Calculated properties

1. MgCdZn2Se4 (space group I-42m): r²SCAN+U, scaled to measurement energy of Mn²⁺'s emission from r2SCAN+U 2.21 eV
2. Mg6SiO8 (space group Fm-3m): r²SCAN+U, scaled to measurement energy of Mn²⁺'s emission from r2SCAN+U 1.63 eV
3. Sr5CaAl2O8F2 (space group Fmm2): r²SCAN+U, scaled to measurement energy of Mn²⁺'s emission from r2SCAN+U 1.86 eV
4. LiMg6ScO8 (space group P4/mmm): r²SCAN+U, scaled to measurement energy of Mn²⁺'s emission from r2SCAN+U 1.66 eV
5. MgSn(BO3)2 (space group R-3): r²SCAN+U, scaled to measurement energy of Mn²⁺'s emission from r2SCAN+U 1.94 eV
6. Ca2HfO4 (space group Pbca): r²SCAN+U, scaled to measurement energy of Mn²⁺'s emission from r2SCAN+U 2.05 eV
7. TlMgF3 (space group P63/mmc): r²SCAN+U, scaled to measurement energy of Mn²⁺'s emission from r2SCAN+U 2.15 eV
8. LiZnAsO4 (space group R3): r²SCAN+U, scaled to measurement energy of Mn²⁺'s emission from r2SCAN+U 2.46 eV
9. scheelite-type SrMoO4: r²SCAN+U, scaled to measurement energy of Mn²⁺'s emission from r2SCAN+U 2.20 eV
10. calcioaravaipaite (Ca2PbAlF9): r²SCAN+U, scaled to measurement energy of Mn²⁺'s emission from r2SCAN+U 2.38 eV
11. ZnBeO2 (space group Pna21): r²SCAN+U, scaled to measurement energy of Mn²⁺'s emission from r2SCAN+U 2.27 eV
12. MgGeTeO6 (space group P-31c): r²SCAN+U, scaled to measurement energy of Mn²⁺'s emission from r2SCAN+U 2.08 eV
13. CaTeO4 (space group Pbcn): r²SCAN+U, scaled to measurement energy of Mn²⁺'s emission from r2SCAN+U 2.14 eV
14. TlCaF3 (space group R3m): r²SCAN+U, scaled to measurement energy of Mn²⁺'s emission from r2SCAN+U 2.14 eV
15. double perovskite La2MgGeO6: r²SCAN+U, scaled to measurement energy of Mn²⁺'s emission from r2SCAN+U 1.64 eV
16. cation-ordered wurtzite Zn3WN4: r²SCAN+U, scaled to measurement energy of Mn²⁺'s emission from r2SCAN+U 2.18 eV
17. Mg2TeS (space group I-42d), ion: Mn2+, site: Mg: r²SCAN+U, scaled to measurement energy of Mn²⁺'s emission from r2SCAN+U 2.288 eV
18. CdC4HO4N3·2H2O (space group P2_1/c): r²SCAN+U, scaled to measurement energy of Mn²⁺'s emission from r2SCAN+U 1.71 eV
19. CaSnGeO5 (space group C2/c): r²SCAN+U, scaled to measurement (remark: relaxed in a mixed state, so perhaps too high) energy of Mn²⁺'s emission from r2SCAN+U 2.21 eV
20. Zn2SiO4-II: r²SCAN+U, scaled to measurement energy of Mn²⁺'s emission from r2SCAN+U 2.31 eV
21. TlZnPO4 (space group P2_1): r²SCAN+U, scaled to measurement energy of Mn²⁺'s emission from r2SCAN+U 1.82 eV